Computed values

SCAN predicts that ordered InSe0.75S0.25 in P3m1 (P3m1-ordered, unlike-pair fraction 0%) (remark: doubtful: it includes the strain energy of another functional's geometry) has a ΔHf of -0.64 eV/atom.
RPBE+SOC gives a two-dimensional structure of Mo2S6W (strained +1.2% along both in-plane axes) a calculated minimum direct band gap of 1.333 eV.